Calculated properties

GGA-PBEsol run on tetragonal Y4SiAs2Se [I-4m2], (100)-oriented surface, 8.6 Å thick finished: average DOS within approximately ±0.2 eV of the Fermi level = 0.172 states/eV per atom
r²SCAN run on monoclinic MgAgF4 [P21/c], (001)-oriented surface, 8.1 Å thick finished: average DOS within approximately ±0.2 eV of the Fermi level = 0.728 states/eV per atom